DFT results

Formula	Space group	System	Theory	Remark	Result
solid Fe(C17H23)2 (C17H23 has SMILES CC(C)(C)c1c[c-](C(C)(C)C)c2ccccc12)	-	molecular crystal, space group P21/c, 4 formula units per primitive cell	PBE0-D4//rev-vdW-DF2	the same calculation in rev-vdW-DF2 missed its lab check on differences between like compounds	static sublimation energy (no vibrations) 125.1 kJ/mol; sublimation enthalpy at 298 K (estimated as the static energy minus 2RT) 120.2 kJ/mol; D4 dispersion part of the static sublimation energy 153.3 kJ/mol
MgZnO2	Pmc21	Rh on Mg's site, an ordered alloy	r2SCAN with HSE06 band edges	a further charge may be stable	highest stable charge 3 e; lowest stable charge 0.00 e
cubic Mo3Al	Pm-3n	calcium-for-molybdenum substitution, chemical-potential range limited by precipitation of the pure elements or by vacancies forming spontaneously, without other compounds as competing phases	DFT-r2SCAN	not checked against measurements	solution energy (Mo-rich, Ca from bulk Ca) 3.46 eV; solution energy (Al-rich, Ca from bulk Ca) 3.12 eV
TaN	P-62m	ε-phase structure, in shear on (01-10) along [0001], other stresses relaxed	DFT-r2SCAN	past the first instability in r2SCAN	distance between the Ta-N neighbours that the load stretches most (at 21% shear strain) 2.463 Å; distance between the Ta-N neighbours that the load stretches most (at 24.5% shear strain) 2.533 Å; distance between the Ta-N neighbours that the load stretches most (at 28% shear strain) 2.604 Å; distance between the Ta-N neighbours that the load stretches most (at 31.5% shear strain) 2.708 Å
α-cristobalite SiO2(101) with 4.9 single silanols per nm²	-	C atom (in C4H11NSi; bonded to 2 H, N and C; one of 2 alike) of the adsorbed product of the step O-SiH2(NEt2)* + H → O-SiH(NEt2)* + H2 (earlier: SiH2(NEt2)2 binds at O-H and loses NEt2 as HNEt2), coverage 0.61 per nm²	r2SCAN ΔSCF on r2SCAN+rVV10 geometries	not checked against measurements; the product may have lower forms	core-level C 1s binding-energy shift (relative to C bonded to 2 H, N and C in gaseous SiH2(NEt2)2) 0.02 eV
otherwise bare Ge(001)-(2×1)	-	reaction H* + H* → H2(g) (recombinative desorption) at facing atoms of two dimer rows (Ge-H and Ge-H), in-plane supercell area 2.56 nm²	transition-state theory on RPBE//r2SCAN+rVV10	r2SCAN+rVV10 missed its lab check on barriers	log10 of the rate constant of crossing the barrier in s⁻¹ (300 °C) 0.8; log10 of the rate constant of crossing the barrier in s⁻¹ (400 °C) 2.7; log10 of the rate constant of crossing the barrier in s⁻¹ (500 °C) 4.1
hexagonal La2O3, clean (0001) surface	-	ordered monolayer of the phosphonic acid C8H19O3P (R-PO(OH)2 → RPO3H* + H*, R = octyl, H* on a surface anion)	BEEF-vdW on rev-vdW-DF2 geometries	not checked against measurements; a small difference, which magnifies errors; at one density or more, protons moved, so the layer isn't quite the equation's product; at one density or more, includes a rearrangement of the surface	reaction energy per added molecule (on going from 2.99 to 3.74 per nm², negative if favourable) -4.0 eV; reaction energy per added molecule (on going from 3.74 to 4.99 per nm², negative if favourable) 2.3 eV
amorphous indium-gallium oxide (1:1 In:Ga)	-	In atom (neighbours O at 2.09, 2.11, 2.11 and 2.14 Å; H at 1.99 Å; nearest metal In at 3.14 Å; 1.99 Å from the defect) at an O vacancy holding one H (charge 0; as H on metal; the missing O was bonded to 1 In and 2 Ga; nearest metals In at 2.1 Å, Ga at 2.1 Å, Ga at 2.2 Å, Ga at 3.1 Å and In at 3.4 Å)	LAK on r2SCAN geometries	a learned potential made the glass; this form is never the stable one in HSE06	net s spin on the atom (in its PAW sphere) 0.002 electrons; net p spin on the atom (in its PAW sphere) 0.002 electrons; net d spin on the atom (in its PAW sphere) 0.003 electrons
(0001)-oriented 4H-SiC in which every outermost silicon atom carries one hydrogen atom	-	etch step (*C)3Si• + PF5(g) → (*C)3SiF + PF4(g) (the dangling bond taking F from PF5), A_cell = 0.98 nm²	RPBE//r2SCAN+rVV10	not checked against measurements; on the hexagonally stacked one of this polytype's two terraces	adsorption energy before reaction (negative if bound) 0.07 eV; reaction energy (from the separated reactants to the separated products) -1.11 eV; reaction energy (from the separated reactants to the adsorbed products, before desorption) -1.06 eV; desorption energy of the gaseous product -0.05 eV
scission of surface-bound Mo(CH3)F5 into surface-bound MoF5 and CH3 on Mo(111)	-	-	r2SCAN+rVV10//rev-vdW-DF2	the same calculation in rev-vdW-DF2 missed its lab check; a lower path, on which other bonds change too, may exist; only an estimate, as no saddle converged	activation barrier from the adsorbed reactant 1.38 eV
amorphous mixed oxide of indium, gallium and zinc in the atomic proportions 3:1:2	-	Ga atom (bonded to 4 O; 3.76 Å from the defect) at an O vacancy holding one H (charge -1; as H on metal; the missing O was bonded to 1 In and 3 Zn; nearest metals Zn at 1.7 Å, Zn at 1.9 Å, In at 2.0 Å, Zn at 2.1 Å and Zn at 3.3 Å)	LAK on r2SCAN geometries	such values missed their lab check; a learned potential made the glass; it may ionize in a larger cell; metals trap two of the electrons, and in HSE06 such forms are almost never as stable as charge +1	quadrupole coupling C_Q of ⁷¹Ga -7.2 MHz
sphalerite-structure GaN:(Li,P) with 12.5 at.% Li and 12.5 at.% P relative to all cations	-	no applied stress, one SQS realization with cell contents Ga36Li6P6N48	DFT (LDA)	not checked against measurements	energy relative to the wurtzite phase -85.5 meV per formula unit
amorphous mixed oxide of indium, gallium and zinc in the atomic proportions 1:4:1	-	Ga atom (bonded to 4 O; 3.38 Å from the defect) at an O vacancy holding one H (charge +1; as H on metal; the missing O was bonded to 1 In and 2 Ga; nearest metals Ga at 2.1 Å, In at 2.5 Å, Ga at 2.6 Å, Ga at 3.2 Å and Ga at 3.4 Å)	HSE06 on r2SCAN geometries	such values missed their lab check; a learned potential made the glass	quadrupole coupling C_Q of ⁷¹Ga 14.3 MHz
ordered Hf0.5Zr0.5O2	Pc	defect pair of a nitrogen-for-oxygen substitution and a strontium-for-hafnium substitution, polar orthorhombic phase, Hf and Zr in alternate (001) planes, charge +2, spin 1/2, on the O site with 2 Hf and 1 Zr at a mean 2.11 Å, about C1 symmetry, nucleus: Zr with 7 O at 2.05 to 2.44 Å, 3.3 Å from the atom with the most spin	DFT-HSE06	-	quadrupole coupling eQVzz/h of ⁹¹Zr -58.6 MHz; field-gradient asymmetry η 0.47; net spin on the atom (in its Voronoi cell) 0.007 electrons; net s spin on the atom (in its PAW sphere) 0.002 electrons; net p spin on the atom (in its PAW sphere) 0.001 electrons; net d spin on the atom (in its PAW sphere) 0.002 electrons
wurtzite ZnS with Ca on 16.7% of the cation sites	-	stress-free, one quasi-random Zn40Ca8S48 cell, uniform polarization reversal through the layered hexagonal structure	r2SCAN+rVV10	-	mean travel of the anions relative to the cations 1.473 Å; effective charge of an anion over its travel -2.00 e
O-deficient site (V_O) with added N close to the a-La2O3/a-SiO2 interface	-	1.8 Å into the a-La2O3 from interface 1	DFT-HSE06	one site in one model; the passivant doesn't stay bonded at the defect; the defect moves or rebonds away from this site; includes a wider rearrangement of the stack; an unsure charge correction; its depth differs with its charge; this method missed its lab check	transition level above valence band of amorphous La2O3 (+5/+4) 2.23 eV
reaction Rh(Me-amd)(CO)2* → Rh(CO)2* + Me-amd* on Rh(111) precovered with 1.9 Me-amd per nm²	-	1.57 nm² cell, Me-amd: N,N'-dimethylacetamidinate	RPBE//rev-vdW-DF2	the saddle has no imaginary mode on a rigid slab; the saddle is mainly another motion than the bond's breaking	activation barrier from the adsorbed reactant 0.02 eV; energy of the transition state relative to the gas-phase reactant 0.01 eV
amorphous indium-zinc oxide (1:2 In:Zn)	-	O atom (bonded to 2 In and 2 Zn at 1.89 to 2.33 Å), quenched, defect-free, sample ID 7	r2SCAN with semicore states	such values missed their lab check; a learned potential made the glass	quadrupole coupling C_Q of ¹⁷O 2.11 MHz
amorphous gallium-zinc oxide (1:5 Ga:Zn)	-	Zn atom (neighbours O at 1.96, 2.04, 2.10 and 2.30 Å; H at 1.68 Å; nearest metal Zn at 2.67 Å; 1.68 Å from the defect) at interstitial H (charge -1; as H on metal; nearest metals Zn at 1.7 Å, Zn at 1.8 Å, Zn at 2.8 Å, Zn at 3.3 Å and Zn at 3.4 Å)	r2SCAN ΔSCF	not checked against measurements; a learned potential made the glass; usually not the lowest form at this charge; without the cell's charged background, about 0.2 eV higher per unit of positive charge	core-level Zn 2p binding-energy shift (relative to its element's mean in the defect-free film) -0.31 eV
reaction Al(CH3CH(CH2)CH3)3I* + Cu* → Al(CH3CH(CH2)CH3)2I* + Cu(CH3CH(CH2)CH3)* on Al/Cu-terminated θ-CuAl2(101)	-	-	rev-vdW-DF2	-	Al-C distance in the transition state (breaking bond) 2.82 Å; C-Cu distance in the transition state (forming bond) 2.01 Å; magnitude of the transition state's imaginary frequency (rigid slab) 43 cm-1; net Bader charge on the adsorbate in the transition state -1.04 e; zero-point correction to the forward barrier 0.00 eV
zinc-blende cadmium sulfide	F-43m	beryllium-for-cadmium substitution	DFT-HSE06	a charge may not be stable	transition level above valence band (+2/0) 0.05 eV; transition level below conduction band (+2/0) 2.06 eV
amorphous gallium-zinc oxide (1:2 Ga:Zn)	-	O atom (bonded to 2 Ga and 1 Zn; 3.07 Å from the defect) at an O vacancy holding one H (charge +1; as H on metal; the missing O was bonded to 1 Ga and 2 Zn; nearest metals Ga at 1.8 Å, Zn at 1.9 Å, Zn at 2.6 Å, Zn at 3.4 Å and Ga at 3.4 Å)	HSE06 on r2SCAN geometries	such values missed their lab check; a learned potential made the glass	quadrupole coupling C_Q of ¹⁷O 4.77 MHz
Si–Sn oxidation by HO2⁻(aq) in SiGeSn modeled as the SiF3-SnH3 cluster	-	3 further explicit waters, etchant at 1 mol/L, a second alternative to the lowest path found, multistep oxidation	r2SCAN-D4/SMD//B3LYP-D4	this method missed its lab check	Gibbs energy barrier at 25 °C (largest rise from the reactants or any minimum reached first) 37.9 kJ/mol
low-density a-InGaZnO4 model with ρ = 5.53 g·cm⁻³	-	H atom (neighbours Ga at 1.66 Å (which has 3 O), Zn at 1.83 Å (3 O); nearest O at 2.65 and 2.75 Å) at an O vacancy holding one H (charge 0; as H on metal; the missing O was bonded to 1 In, 1 Ga and 1 Zn; nearest metals Ga at 1.7 Å, Zn at 2.2 Å, In at 2.6 Å, Zn at 3.1 Å and Zn at 3.5 Å)	DFT-r2SCAN	not checked against measurements; a learned potential made the glass; this form is never the stable one in HSE06	isotropic ¹H hyperfine coupling 22.8 MHz; principal ¹H hyperfine value (smallest in size) 20.2 MHz; principal ¹H hyperfine value (middle in size) 20.6 MHz; principal ¹H hyperfine value (largest in size) 27.5 MHz